Q: What does r2SCAN give for cleavage on the (0001) plane of Ti2AlN (space group P63/mmc) (MAX-phase structure, cut between atomic planes 2.24 Å apart, with Ti outermost on one side and Al on the other) (remark: r2SCAN probably overstates the clean faces' magnetism)?
A: The tensile stress across the cleavage plane when rigidly opened by 0.15 Å is 13.1 GPa, the tensile stress across the cleavage plane when rigidly opened by 0.3 Å is 21.6 GPa, the tensile stress across the cleavage plane when rigidly opened by 0.45 Å is 26.4 GPa, the tensile stress across the cleavage plane when rigidly opened by 0.6 Å is 28.6 GPa, the tensile stress across the cleavage plane when rigidly opened by 0.7 Å is 29.0 GPa and the tensile stress across the cleavage plane when rigidly opened by 0.8 Å is 28.6 GPa.

Q: What does r2SCAN give for cleavage fracture on (111) planes in BP (space group #216) (fracture surfaces ending in B and P layers respectively, originally 1.96 Å apart)?
A: The tensile stress across the cleavage plane when rigidly opened by 1.05 Å is 31.6 GPa, the tensile stress across the cleavage plane when rigidly opened by 1.4 Å is 21.2 GPa, the tensile stress across the cleavage plane when rigidly opened by 1.9 Å is 10.0 GPa, the tensile stress across the cleavage plane when rigidly opened by 2.6 Å is 2.58 GPa and the tensile stress across the cleavage plane when rigidly opened by 3.6 Å is 0.32 GPa.

Q: What does r2SCAN give for brittle cleavage along a (100) sheet of Zn solutes occupying Cu lattice sites in Cu (space group #225) (3.92 Zn atoms/nm² (1 per 4 primitive surface cells), charge-neutral supercell, cleaved between atomic layers 1.79 Å apart)?
A: The tensile stress across the cleavage plane when rigidly opened by 0.25 Å is 16.9 GPa, the tensile stress across the cleavage plane when rigidly opened by 0.45 Å is 21.7 GPa, the tensile stress across the cleavage plane when rigidly opened by 0.56 Å is 22.3 GPa, the tensile stress across the cleavage plane when rigidly opened by 0.65 Å is 22.0 GPa, the tensile stress across the cleavage plane when rigidly opened by 0.9 Å is 19.5 GPa and the tensile stress across the cleavage plane when rigidly opened by 1.4 Å is 12.1 GPa.

Task: estimate the r2SCAN result for brittle cleavage along a (100) sheet of As solutes occupying Mo lattice sites in Mo (space group #229) (2.52 As atoms/nm² (1 per 4 primitive surface cells), charge-neutral supercell, cleaved between atomic layers 1.58 Å apart) (remark: r2SCAN probably overstates the clean faces' magnetism).
Answer: tensile stress across the cleavage plane when rigidly opened by 2.2 Å 10.5 GPa

Q: What does r2SCAN give for brittle cleavage along a (0001) sheet of Al solutes occupying Ru lattice sites in Ru (space group #194) (5.26 Al atoms/nm² (1 per 3 primitive surface cells), charge-neutral supercell, cleaved between atomic layers 2.13 Å apart)?
A: The tensile stress across the cleavage plane when rigidly opened by 0.25 Å is 29.1 GPa, the tensile stress across the cleavage plane when rigidly opened by 0.45 Å is 35.3 GPa, the tensile stress across the cleavage plane when rigidly opened by 0.5 Å is 35.5 GPa, the tensile stress across the cleavage plane when rigidly opened by 0.65 Å is 34.2 GPa, the tensile stress across the cleavage plane when rigidly opened by 0.9 Å is 28.8 GPa and the tensile stress across the cleavage plane when rigidly opened by 1.4 Å is 17.0 GPa.

Task: estimate the r2SCAN result for cleavage fracture on (100) planes in CaO (space group #225) (both surfaces Ca–O terminated, initial interplanar distance 2.40 Å at the cleavage plane).
Answer: tensile stress across the cleavage plane when rigidly opened by 1.4 Å 4.96 GPa, tensile stress across the cleavage plane when rigidly opened by 1.9 Å 2.46 GPa, tensile stress across the cleavage plane when rigidly opened by 2.6 Å 0.86 GPa and tensile stress across the cleavage plane when rigidly opened by 3.6 Å 0.21 GPa

Q: What does r2SCAN give for cleavage on the (110) plane of VC (space group Fm-3m) (cut between atomic planes 1.47 Å apart, with V and C outermost on both sides) (remark: r2SCAN probably overstates the clean faces' magnetism)?
A: The tensile stress across the cleavage plane when rigidly opened by 0.15 Å is 30.4 GPa, the tensile stress across the cleavage plane when rigidly opened by 0.3 Å is 46.4 GPa, the tensile stress across the cleavage plane when rigidly opened by 0.45 Å is 52.6 GPa, the tensile stress across the cleavage plane when rigidly opened by 0.53 Å is 53.3 GPa, the tensile stress across the cleavage plane when rigidly opened by 0.6 Å is 52.8 GPa and the tensile stress across the cleavage plane when rigidly opened by 0.8 Å is 47.1 GPa.

Q: What does r2SCAN give for cleavage through a sheet of Sc on Co sites in the (111) plane of CoSi2 (space group Fm-3m) (fluorite-type structure, 2.05 Sc per nm² or 1 per 4 primitive cells of the plane, neutral cell, cut between atomic planes 1.53 Å apart, with Si outermost on both sides)?
A: The tensile stress across the cleavage plane when rigidly opened by 0.25 Å is 24.1 GPa, the tensile stress across the cleavage plane when rigidly opened by 0.45 Å is 28.0 GPa, the tensile stress across the cleavage plane when rigidly opened by 0.65 Å is 25.3 GPa, the tensile stress across the cleavage plane when rigidly opened by 0.9 Å is 19.2 GPa, the tensile stress across the cleavage plane when rigidly opened by 1.4 Å is 7.00 GPa and the tensile stress across the cleavage plane when rigidly opened by 2.2 Å is 2.05 GPa.

Task: estimate the r2SCAN result for cleavage fracture on (111) planes in GaP (space group #216) (fracture surfaces ending in Ga and P layers respectively, originally 2.36 Å apart).
Answer: tensile stress across the cleavage plane when rigidly opened by 0.15 Å 11.4 GPa, tensile stress across the cleavage plane when rigidly opened by 0.3 Å 17.3 GPa, tensile stress across the cleavage plane when rigidly opened by 0.45 Å 20.1 GPa, tensile stress across the cleavage plane when rigidly opened by 0.6 Å 20.8 GPa, tensile stress across the cleavage plane when rigidly opened by 0.8 Å 20.0 GPa and tensile stress across the cleavage plane when rigidly opened by 1.05 Å 17.6 GPa

Q: What does r2SCAN give for brittle cleavage along a (01-12) sheet of Ca solutes occupying Al lattice sites in Al2O3 (space group #167) (corundum-type structure, 2.05 Ca per nm² or 1 per 2 primitive cells of the plane, neutral cell, cut between atomic planes 1.35 Å apart, with O outermost on both sides)?
A: The tensile stress across the cleavage plane when rigidly opened by 0.25 Å is 35.6 GPa, the tensile stress across the cleavage plane when rigidly opened by 0.4 Å is 39.5 GPa, the tensile stress across the cleavage plane when rigidly opened by 0.45 Å is 39.3 GPa, the tensile stress across the cleavage plane when rigidly opened by 0.65 Å is 34.9 GPa, the tensile stress across the cleavage plane when rigidly opened by 0.9 Å is 26.5 GPa and the tensile stress across the cleavage plane when rigidly opened by 1.4 Å is 13.0 GPa.

Q: What does r2SCAN give for brittle cleavage along a (100) sheet of Al solutes occupying Ti lattice sites in TiN (space group #225) (Al at 2.79 atoms per nm² = 1 per 4 primitive cells of the plane, no net charge, fracture between atomic planes spaced 2.12 Å, Ti+N-terminated on both sides)?
A: The tensile stress across the cleavage plane when rigidly opened by 0.25 Å is 29.7 GPa, the tensile stress across the cleavage plane when rigidly opened by 0.38 Å is 32.0 GPa, the tensile stress across the cleavage plane when rigidly opened by 0.45 Å is 31.6 GPa, the tensile stress across the cleavage plane when rigidly opened by 0.65 Å is 27.2 GPa, the tensile stress across the cleavage plane when rigidly opened by 0.9 Å is 19.5 GPa and the tensile stress across the cleavage plane when rigidly opened by 1.4 Å is 8.28 GPa.

Task: estimate the r2SCAN result for cleavage on the (111) plane of MgAl2O4 (space group Fd-3m) (spinel structure, cut between atomic planes 0.58 Å apart, with Mg outermost on one side and Al on the other).
Answer: tensile stress across the cleavage plane when rigidly opened by 0.15 Å 26.7 GPa, tensile stress across the cleavage plane when rigidly opened by 0.3 Å 41.0 GPa, tensile stress across the cleavage plane when rigidly opened by 0.45 Å 47.5 GPa, tensile stress across the cleavage plane when rigidly opened by 0.6 Å 49.3 GPa, tensile stress across the cleavage plane when rigidly opened by 0.8 Å 47.5 GPa and tensile stress across the cleavage plane when rigidly opened by 1.05 Å 41.8 GPa

Q: What does r2SCAN give for cleavage fracture on (001) planes in Ti2N (space group #136) (anti-rutile-type structure, cut between atomic planes 1.51 Å apart, with Ti and N outermost on both sides) (remark: r2SCAN probably overstates the clean faces' magnetism)?
A: The tensile stress across the cleavage plane when rigidly opened by 0.15 Å is 24.1 GPa, the tensile stress across the cleavage plane when rigidly opened by 0.3 Å is 38.2 GPa, the tensile stress across the cleavage plane when rigidly opened by 0.45 Å is 44.9 GPa, the tensile stress across the cleavage plane when rigidly opened by 0.6 Å is 46.7 GPa, the tensile stress across the cleavage plane when rigidly opened by 0.8 Å is 44.0 GPa and the tensile stress across the cleavage plane when rigidly opened by 1.05 Å is 35.5 GPa.

Task: estimate the r2SCAN result for cleavage fracture on (210) planes in TiC (space group #225) (both surfaces Ti–C terminated, initial interplanar distance 0.97 Å at the cleavage plane).
Answer: tensile stress across the cleavage plane when rigidly opened by 1.05 Å 34.2 GPa, tensile stress across the cleavage plane when rigidly opened by 1.4 Å 24.3 GPa, tensile stress across the cleavage plane when rigidly opened by 1.9 Å 13.5 GPa, tensile stress across the cleavage plane when rigidly opened by 2.6 Å 5.31 GPa and tensile stress across the cleavage plane when rigidly opened by 3.6 Å 1.26 GPa

Task: estimate the r2SCAN result for cleavage through a sheet of Cu on Ni sites in the (110) plane of NiAl (space group Pm-3m) (2.16 Cu per nm² or 1 per 4 primitive cells of the plane, neutral cell, cut between atomic planes 2.02 Å apart, with Ni and Al outermost on both sides).
Answer: tensile stress across the cleavage plane when rigidly opened by 2.2 Å 3.41 GPa

Task: estimate the r2SCAN result for cleavage fracture on (01-12) planes in Ni2Al3 (space group #164) (Strukturbericht D5_13, fracture plane between atomic layers 1.83 Å apart, Ni+Al outermost on each half) (remark: the indices depend on the axes' setting, which may be turned 180° about c from the usual one).
Answer: tensile stress across the cleavage plane when rigidly opened by 0.15 Å 14.5 GPa, tensile stress across the cleavage plane when rigidly opened by 0.3 Å 23.0 GPa, tensile stress across the cleavage plane when rigidly opened by 0.45 Å 27.2 GPa, tensile stress across the cleavage plane when rigidly opened by 0.6 Å 28.3 GPa, tensile stress across the cleavage plane when rigidly opened by 0.8 Å 26.6 GPa and tensile stress across the cleavage plane when rigidly opened by 1.05 Å 22.6 GPa